Q: What does DFT-r2SCAN give for zinc diffusion along the Σ5 (210)[001] symmetric tilt grain boundary in fcc aluminum (remark: this method missed its lab check)?
A: The segregation energy from the Al lattice interior, most stable bulk site as reference (negative = stable segregation) is -0.21 eV.